Calculated properties

[DSH] VNa3S3Se [R3m]: theoretical band gap = 5.56 eV